Rb2CdC2O6 (R-3m) / r2SCAN shifted to the HSE06 gap / static refractive index n(0): 1.64 / electronic contribution to the dielectric constant: 2.68 / refractive index at 589 nm: 1.65 / double refraction at long wavelengths: 0.147 / optical birefringence at 589 nm: 0.157 / Abbe no.: 60
barium magnesium tin antimonide (Ba2Mg4Sn3Sb) (P-4m2), Mössbauer hyperfine parameters of 121Sb / r2SCAN / Sb Mössbauer shift δ (w.r.t. InSb): -0.89 mm/s / Sb quadrupole coupling constant: 9.95 mm/s / electric field gradient Vzz at Sb: -22.7 ×10²¹ V/m² / electric field gradient asymmetry η at the antimony nucleus: 0.00